Within r2SCAN+rVV10, Sc3Si4Bi3 (P2/m) is found to have a formation energy from the elements of -0.47 eV atom⁻¹. La2Sn2O5 (P-1) was studied in r2SCAN+rVV10, where its formation energy from the elements equals -2.69 eV atom⁻¹. MnGeS3 (C222) was studied in r2SCAN+rVV10, where its formation energy from the elements equals -0.66 eV atom⁻¹. Hf3N4 (Fd-3m) was studied in r2SCAN, where its formation energy from the elements equals -1.86 eV atom⁻¹.